Formula & Symmetry & Theory & n(0) & High-frequency dielectric constant & Real part of the complex refractive index at 589 nm & Static electronic birefringence & Optical anisotropy Δn (589 nm) & Threshold energy for direct absorption of 1 per micrometer [eV] \\
\hline
Ag2ZnSnS4 & I-4 & r2SCAN shifted to the HSE06 gap & 2.51 & 6.29 & 2.79 & 0.030 & 0.124 & 1.74 \\